Q: What does PET-MAD-S 1.6 (machine-learned potential) give for Pb2Cd2S3Te [Cm] (+0.8% uniaxial strain along [010])?
A: The E_strained − E_unstrained is 0.293 meV per atom and the uniaxial normal stress (compression negative) is 0.443 GPa.

Q: What does DFT-LDA give for SnGe2Si5 [Pmm2] (-3.6% biaxial strain in the (100) plane, other dimensions held)?
A: The E_strained − E_unstrained is 37.03 meV per atom and the average in-plane normal stress (+ tensile, − compressive) is -7.945 GPa.

Q: What does MACE-MPA-0 (machine-learned potential) give for Ba2ZrTiO6 [Fm-3m, no. 225] (uniaxial strain ∥ [111]: +1.5%, transverse dimensions constant)?
A: The E_strained − E_unstrained is 2.673 meV per atom and the uniaxial normal stress (compression negative) is 3.962 GPa.

Task: estimate the r²SCAN+D4 result for rock-salt GaN [Fm-3m, no. 225] (ε_biax = +1.5% in the (110) plane).
Answer: E_strained − E_unstrained 7.286 meV per atom and average in-plane normal stress (+ tensile, − compressive) 8.123 GPa